[r2SCAN0] lanarkite (dilead oxide sulfate): net magnetic moment = 0.00 μB per atom
[Boltzmann equation in r2SCAN] trigonal CaZn₇O₈ (P3m1): ratio of the best direction's lattice thermal conductivity to the worst's at 300 K by the Boltzmann equation in r2SCAN = 1.12, lattice thermal conductivity in its worst direction at 300 K by the Boltzmann equation in r2SCAN = 12.16 W/(m K), mean width of the phonons, as a share of their frequency, at 300 K by the Boltzmann equation in r2SCAN = 1.46 %, mean lattice thermal conductivity at 300 K by the Boltzmann equation in r2SCAN = 12.65 W/(m K), mean lattice thermal conductivity in r2SCAN at 300 K in grains of 20 nm = 4.88 W/(m K)
[HSE06 hybrid DFT] monoclinic Ba₃Mo₂O₉ (C2/c): volume = 14.7 Å³ per atom
[r2SCAN+rVV10] NaErTi2O6 (Pmc21): lowest optical vibration at Γ = 115 cm⁻¹, highest vibration at Γ, with the longitudinal shift = 872 cm⁻¹, mean frequency of the polar vibrations = 198 cm⁻¹
[r2SCAN meta-GGA] chalcopyrite zinc silicon diarsenide: lattice thermal conductivity along a at 300 K by the Boltzmann equation in r2SCAN = 22.56 W/(m K), lattice thermal conductivity along b at 300 K by the Boltzmann equation in r2SCAN = 22.56 W/(m K), lattice thermal conductivity along c at 300 K by the Boltzmann equation in r2SCAN = 20.80 W/(m K), free path beyond which half of the heat is carried at 300 K by the Boltzmann equation in r2SCAN = 254.0 nm, mean lattice thermal conductivity with one isotope of each element at 300 K by the Boltzmann equation in r2SCAN = 22.85 W/(m K), share of the heat-carrying phonons' scattering that is by four-phonon collisions at 300 K by the Boltzmann equation in r2SCAN = 10.0 % [experiment: thermal conductivity = 0.14 W/(cm K) (300 K)]
[r2SCANh] LiNbO3-type magnesium metastannate: electronic permittivity = 3.58, lowest optical vibration at Γ = 198 cm⁻¹, highest vibration at Γ, with the longitudinal shift = 747 cm⁻¹
[r2SCAN+rVV10] Ga2SiTe (I-42d): theoretical least direct gap = 1.17 eV
[r2SCAN+rVV10] MgZnTe2 (Pmn21): bulk modulus = 45 GPa
[r2SCAN meta-GGA] monoclinic Au₃SnP₇ (P2₁/m): net magnetic moment = 0.00 μB per atom
[r2SCAN+rVV10] scheelite-type yttrium vanadate, (001) face: ionization potential = 7.57 eV
[HSE06 hybrid DFT] monoclinic Ba₂GaGeP (P2₁/m): theoretical least direct gap = 0.68 eV, density = 4.55 g/cm³, energy above competing phases = 29 meV/atom
[r2SCAN+U] gamma-iron(III) oxyhydroxide (Cmc2₁): density = 3.95 g/cm³, energy above competing phases = 25 meV/atom [experiment: density = 3.961 g/cm³ (lepidocrocite, X-ray)]
[r2SCAN meta-GGA] Mo4Ru (R-3m), (02-21) surface: surface energy = 2.99 J/m²
[rev-vdW-DF2] rhombohedral indium trifluoride (R-3c): net magnetic moment = 0.00 μB per atom
[r2SCAN meta-GGA] CaNb2O4 (Pbcm): formation energy = -2.93 eV per atom
[HSE06 hybrid DFT] rhombohedral Y₆TeO₁₂ (R-3): lattice thermal conductivity in its best direction at 300 K by the Boltzmann equation in HSE06 = 6.87 W/(m K)
[AMSET without the carriers' screening of phonons (r2SCAN's bands fitted to HSE06's, with spin-orbit coupling)] Ag2In2Te3S (C2): mobility of electrons at 600 K by AMSET = 300 cm²/(V s), Seebeck coefficient with 10¹⁹ electrons per cm³ at 600 K by AMSET = -136 μV/K, mobility of electrons at 600 K by AMSET along the second-best axis = 287 cm²/(V s), rate at which polar phonons scatter electrons in the pure crystal at 600 K = 42.9 per ps, share of polar phonons in the pure crystal's scattering of electrons at 600 K = 94 %, conductivity with 10¹⁹ electrons per cm³ at 600 K by AMSET = 309 S/cm
[r2SCAN meta-GGA] KPt2S3 (R-3m): density = 6.27 g/cm³, energy above competing phases = -49 meV/atom, cohesive energy = 4.32 eV/atom [experiment: KPt2S3 (phase not stated): density = 6.44 g/cm³ (288 K)]
[r2SCAN meta-GGA] orthorhombic CoGeS (Pbca): theoretical least direct gap = 0.39 eV
[r2SCAN meta-GGA] orthorhombic Ti₆SiN₄ (Cmcm): density = 5.05 g/cm³, energy above competing phases = 35 meV/atom, cohesive energy = 6.33 eV/atom, states at Fermi level = 0.54 per eV per atom
[r2SCAN+U] double perovskite La₂MgMnO₆: density = 6.43 g/cm³, energy above competing phases = -77 meV/atom
[DFT (PBEsol)] hexagonal Lu₆CoBi₂ (P-62m): shear modulus = 39 GPa, Young's modulus = 99 GPa
[r2SCAN meta-GGA] tetragonal NdRh₂Pd₄InB (P4mm), (112) face: surface energy = 1.56 J/m²
[r2SCAN+U+rVV10] rhombohedral zinc fluorotitanate (R-3): hole mass in the lightest direction = 3.63 mₑ, hole mass in the heaviest direction = 5.46 mₑ, distance from the holes' edge to the other spin's = 0.00 eV, holes' distance to the next band at their edge = 0.11 eV